DFT results

| crystal | space group | method | optical dielectric constant | ε_ionic | refractive index (RI) | optical anisotropy Δn | below-gap reflectance | electronic dipole polarizability [Å³ per formula unit] |
|---|---|---|---|---|---|---|---|---|
| SmBi2O4Br | P4/mmm | r²SCAN | 5.42 | 21.0 | 2.33 | 0.180 | 0.159 | 20.3 |
| SrZnAs2O7 | P21/c | r²SCAN | 3.07 | 5.32 | 1.75 | 0.019 | 0.075 | 14.8 |